DFT results

low cristobalite (silica) | non-SCC DFTB (tight binding) | total-energy difference E − E_P6322: -8.08 meV/atom